DFT results

- Zr$_{5}$Sn$_{4}$ in P6$_{3}$/mcm, zirconium-site niobium (Nb$_{Zr}$) (7-fold site), 1 out of 20: r²SCAN unit-cell edge length a 8.792 Å, lattice parameter c 5.958 Å, ⟨d⟩ from the doped site to its 7 NNs 2.960 Å, change in cell volume per atom -0.709 %
- SrPb$_{3}$S$_{4}$ in Cmmm, sulfur-site chlorine (Cl$_{S}$) (next to 5 Pb and 1 Sr), 1 out of 16: HSE06 (remark: doubtful: it includes the strain energy of another functional's geometry) energy of substitution 0.16 eV
- lisiguangite (CuPtBiS$_{3}$), (001) facet, 12.5 Å thick film: vdW-DF2 E$_{vac}$ − E$_{VBM}$ 5.29 eV
- Y$_{4}$Ir$_{4}$Ga in C2/m, neutral missing iridium atom (V$_{Ir}$) (10-fold site), 27-atom supercell: r²SCAN avg. 1NN radial relaxation around the defect (+ outward, − inward) 0.032 Å, largest displacement of a host atom 0.090 Å
- BaMgAg, (001)-oriented slab, with a thickness of about 9 Å, orientation given in the ordered crystal's own axes: r²SCAN work function 2.16 eV
- Cd$_{2}$HgSeTe$_{2}$ in Cmc2$_{1}$, selenium-site phosphorus (P$_{Se}$), 1 out of 6: GGA-PBEsol (remark: doubtful: it relaxed to a cell whose proportions differ from the given one's by over 8%) energy of substitution 1.37 eV
- ordered InSn$_{0.5}$Ge$_{0.5}$Te$_{2}$ in P2/m, neutral tin antisite on the germanium site (Sn$_{Ge}$), 32-atom supercell: HSE06 DOS within ~0.4 eV of E$_{F}$ 0.354 states/eV per atom
- AgSnMnTe3 in P21/m: r²SCAN (remark: doubtful: it includes the strain energy of another functional's geometry) E$_{f}$ -0.20 eV/atom
- MoZn$_{3}$ in Pm$\bar{3}$m: PET-OMat-S (machine-learned potential) E$_{f}$ -0.03 eV/atom
- (11$\bar{2}$0) SrNiCuSi surface in P$\bar{6}$m2, 6.1 Å thick film: GGA-PBEsol E$_{surf}$ 1.30 J m⁻²
- K2N2O5 in P1, neutral K vacancy (6-fold site), 54-atom cell: SCAN+rVV10 computed largest eigenvalue gap in the neighborhood of the Fermi level 2.510 eV, computed energy gap between occupied and unoccupied states 0.037 eV
- ordered LiAl$_{0.5}$Ga$_{0.5}$TeSe in P1: GGA-PBEsol CBM effective mass 0.28 mₑ
- ordered Sn$_{0.125}$Si$_{0.875}$ in Pmm2, silicon-site phosphorus (P$_{Si}$) (site 4 of 7), 1 out of 28: GGA-PBEsol (remark: doubtful) energy of substitution 0.25 eV
- K$_{2}$NaGaI$_{4}$ in P2/m, neutral missing iodine atom (V$_{I}$) (next to 2 Ga, 3 K and 1 Na), 32-atom simulation cell, with respect to the elemental phases: HSE06 E$_{f}$ 3.22 eV
- (001) barium metatitanate surface in C2/m, 12.1 Å thick film: r²SCAN+D3(BJ)-ATM computed VBM–CBM gap 3.82 eV [expt.: bulk BaTiO3 (perovskite, P4mm): band gap = 3.3 eV (approximate)]
- Ir$_{6}$Zn$_{5}$Ge in Cmmm: r²SCAN+SOC computed VBM–CBM gap 0.00 eV